Calculated properties

Task: estimate the RPBE on rescaled r2SCAN geometries result for a free-standing 1.75 nm thick (110) film of Au [Fm-3m] (12 atomic layers) (remark: not checked against measurements).
Answer: excess energy with respect to bulk at 0 K 0.087 eV/atom and energy relative to bulk, normalised to the nominal surface area (T = 0 K) 0.67 J/m²

Task: estimate the DFT (LDA) result for brookite TiO2 with 1 Zn substituting for Ti and 1 O vacancy per 16 formula units (lowest arrangement found, stress-free) (remark: the same calculation in r2SCAN+rVV10 missed its lab check; these methods wrongly put other TiO2 phases below rutile; the brookite cell's phonons weren't tested).
Answer: total energy with respect to the rutile phase -19.4 meV per formula unit

Task: estimate the r2SCAN on r2SCAN+rVV10 geometries result for intact adsorbed GaMe3 on bare amorphous InGaZnO4 (coverage 0.86 per nm²) (remark: one small patch, and a learned potential made the glass; at best metastable, as a reacted form is lower).
Answer: vacuum level (VL) shift due to the adsorbate, referenced to the adsorbate-free surface -0.41 eV

Q: What does HSE06 ΔSCF on r2SCAN+rVV10 geometries give for a C atom (in C3H7Cl3MoO; bonded to H, O and 2 C) of the adsorbed product of the step O-MoCl4* + iPrOH → O-MoCl3(OiPr)* + HCl (earlier: MoCl5 binds at O-H and loses Cl as HCl) on silanol-terminated SiO2 (α-cristobalite, (101) face) with 4.9 single ≡Si–OH sites per nm² (coverage 0.61 per nm²) (remark: its lab check passed, but had no case like this; the product may have lower forms)?
A: The C 1s binding energy (referenced to the vacuum level of the adsorbate-free surface, calibrated to one measured line) is 292.46 eV.

Q: What does DFT-r2SCAN give for an O atom (bonded to 3 In and 1 Ga; 3.22 Å from the defect) at an O vacancy (charge 0; the missing O was bonded to 3 In and 1 Ga; nearest metals Ga at 1.6 Å, In at 1.9 Å, In at 2.4 Å, In at 2.5 Å and In at 3.7 Å) in amorphous In-Ga oxide (In:Ga = 3:1) (remark: not checked against measurements; a learned potential made the glass; with the core hole its sign may differ)?
A: The O 1s BE shift (initial state only) vs. mean O BE of the defect-free film is 0.40 eV and the initial-state O 1s core-level binding energy shift relative to the same atom in the defect-free structure is -0.22 eV.

Q: What does r2SCAN+rVV10 give for polar orthorhombic (Pca21) Hf0.5Zr0.5O2 with Ce on 6.25% of the cation sites (clamped to the polar phase's (111) plane at +2% biaxial strain, in its own lowest orientation, one quasi-random Hf15Zr15Ce2O64 cell) (remark: not checked against measurements)?
A: The calculated bandgap energy (counting any defect levels) is 2.30 eV.

Q: What does ωB97M-V/SMD//B3LYP-D4 with 12 explicit outer waters give for [VOF2(OH)(H2O)2](aq) + HF(aq) = [VOF3(H2O)2](aq) + H2O (remark: not checked against measurements, and ωB97M-V/SMD's mean absolute error on binding constants is 1.8 log units; a species may have a lower form)?
A: The decimal logarithm of the equilibrium constant K at 25 °C is 1.7 and the standard reaction free energy ΔG° at 25 °C is -9.4 kJ mol⁻¹.

Task: estimate the vdW-DF2 result for AlMe2(OiPr) adsorbed on bare cubic TaN(100), distorted (coverage 0.65 per nm², intact) (remark: the thin slab distorts; the surface is metastable, as it has a lower form).
Answer: shortest bond from adsorbate O to surface Ta 2.18 Å

Q: What does RPBE give for the Ru adatom on hcp Ru(0001) (ideal cut) (remark: not checked against measurements)?
A: The bulk-referenced formation energy is 1.19 eV.

Task: estimate the r2SCAN+rVV10 result for HCl on Si(100)-(2×1) with each dimer atom capped by a single H (coverage 0.85 per nm², intact) (remark: not checked against measurements).
Answer: adsorption energy (negative if bound) -0.17 eV

Task: estimate the r2SCAN+rVV10//rev-vdW-DF2 result for Al(CH3CH(CH2)CH3)2(dmap) adsorbed on Al/Ni-terminated NiAl(110) (dmap: 1-dimethylamino-2-propoxide) (remark: the same calculation in rev-vdW-DF2 missed its lab check on binding energies).
Answer: adsorption free energy in the harmonic approximation at 200 °C and 10 Pa -0.45 eV, adsorption free energy in the harmonic approximation at 300 °C and 10 Pa -0.14 eV and adsorption free energy in the harmonic approximation at 400 °C and 10 Pa 0.16 eV

Task: estimate the PBE0-D3(BJ)/SMD//B3LYP-D4 result for the aqueous Zr(OH)3-OZr(OH)3 + H3PO4 reaction (Zr–O cleavage, ZrO2 cluster model) (3 further explicit waters, etchant at 1 mol/L, a path on which the metal first binds the new group) (remark: this method missed its lab check; the change with temperature is unreliable; the metal has fewer neighbors than in many solids, so may react far more easily than its film; the metal may hold too few waters; ωB97M-V's barriers on metals are below measured ones; forms with a further bridge, which can be much lower, were left out).
Answer: per-bond log10 TST rate (rate in s⁻¹) for 1 M etchant at T = 80 °C 4.3 and per-bond log10 TST rate (rate in s⁻¹) for 1 M etchant at T = 160 °C 5.7

Task: estimate the r2SCAN on HSE06 geometries result for a vacancy–vacancy defect pair (V_Al–V_O) in theta-Al2O3 (charge +2, spin 3/2, on the Al site with 4 O at a mean 1.77 Å and the O site with 3 Al at a mean 1.83 Å, about Cs symmetry, nucleus: O with 3 Al at 1.75 to 1.85 Å, 2.65 Å from the atom with the most spin, mean of 2 alike) (remark: the ground state is unsure).
Answer: ¹⁷O NQCC 3.38 MHz and net spin within the atom's Voronoi cell 0.038 electrons

Q: What does DFT-r2SCAN give for interfacial Mg in the Cu(111)/Al2O3(0001) coincidence interface (alpha polymorph of Al2O3, Al-terminated) (most stable interstitial site, one solute atom per 0.72 nm², matched at 13:4 surface cells, rotated by 13.9°, Al2O3 strained by -4.2% and -4.2%) (remark: not checked against measurements; an idealized interface, with no sites tried inside the Al2O3; the cell's two interfaces act on each other across the thin layer)?
A: The solute segregation energy, referenced to a substitutional site in bulk Cu (negative values favour segregation) is -1.08 eV.

Q: What does ωB97M-V//ωB97X-D3(BJ) give for the gas-phase dissociation MoCl2Br3 → MoClBr3 + Cl (remark: not checked against measurements)?
A: The D_0 is 1.66 eV.

Q: What does RPBE ΔSCF on r2SCAN+rVV10 geometries give for a surface Ni atom (bonded to 4 Si, and to Cl of the adsorbate; 0.2 Å above the adsorbate-free surface's top heavy atom) beside reacted GaCl3 (split into Cl2Ga (on Ni and Si) and Cl (on Si)) on NiSi(010) (clean surface, Pnma indexing, b = shortest axis) (coverage 0.89 per nm²) (remark: its lab check passed, but had no case like this; the thin slab distorts; the surface is metastable, as it has a lower form; other products may be lower)?
A: The Ni 2p3/2 BE shift from the substrate signal is -0.89 eV.

Task: estimate the r2SCAN + a Boltzmann size-effect model result for Al5W [P6322] ((0001) top surface, current along [11-20], single crystal with fully diffuse surfaces) (remark: not checked against measurements; its bulk resistivity comes from a calculation that missed its lab check).
Answer: ρ(295 K) of a square wire, w = h = 5 nm 48.8 μΩ·cm, ρ(295 K) of a square wire, w = h = 10 nm 29.9 μΩ·cm and ρ(295 K) of a square wire, w = h = 20 nm 20.0 μΩ·cm

Task: estimate the DFT-r2SCAN result for V_O defect in amorphous In-Ga-Zn oxide, In/Ga/Zn = 2/1/2 (mean over samples) (remark: a learned potential made the glass; not checked against measurements; the RPA puts such levels lower in energy).
Answer: depth of the thermodynamic transition level ε(+2/0) below the CBM, using the most stable site for each charge -0.49 eV

Q: What does ωB97M-V/SMD//B3LYP-D4 with no outer waters give for the aqueous conversion of [Hf(NO3)(OH)(H2O)5]²⁺ (dodecahedral, singlet, ligand bound by 2 O) to [Hf(NO3)(OH)(H2O)4]²⁺ (pentagonal bipyramidal, singlet, ligand bound by 2 O) (balanced by liquid water; ligand, in any protonation state: nitrate) (remark: not checked against measurements)?
A: The ΔG°(25 °C) is -3.8 kJ mol⁻¹.

Q: What does r2SCAN+rVV10 give for the etch step CH3F(g) → CH3 (on 1 O) + F (on 1 Sn) (CH3F breaking its C-F bond) on pristine rutile SnO2(110) (1.29 nm² cell) (remark: not checked against measurements; sensitive to the slab's thickness)?
A: The E_ads of the reactant (negative if bound) is -0.94 eV and the ΔE (separated reactants → product) is -2.29 eV.

Task: estimate the PBE0-D3(BJ) on r2SCAN+rVV10 geometries result for one Kr atom in OSG (SiCOH) with one methyl group per three Si atoms (modeled as Si30C10O55H30) (at one cell's lowest site, centred 3.23 Å from the nearest atom of the undisturbed glass, closest contact Kr to H 3.25 Å) (remark: not checked against measurements; the glass is a bond-switching model).
Answer: gas insertion energy E_ins (w.r.t. the free gas, negative for binding) -0.29 eV

Q: What does ωB97M-V//r2SCAN+rVV10 give for the reaction Mg* + 2 Cl* + H2O(g) → Mg vacancy + MgCl(OH)(g) + HCl(g) at a top Mg atom (originally bonded to 5 Cl) on MgCl2(10-14) (1.56 nm² cell) (remark: r2SCAN+rVV10 missed its lab check on which materials etch)?
A: The overall reaction energy, normalized per atom removed is 4.23 eV.

Task: estimate the rev-vdW-DF2 result for the reaction PF2* → PF* + F* on Rh(111) (remark: this method missed its lab check).
Answer: intrinsic activation energy of the surface step, from the adsorbed reactant 0.80 eV

Q: What does CCSD(T)//ωB97X-D3(BJ) give for the gas-phase dissociative ionization e⁻ + BMe2(SMe) → BMe(SMe)⁺ + CH3 + 2 e⁻ (remark: not checked against measurements)?
A: The 0 K thermochemical threshold energy is 10.69 eV.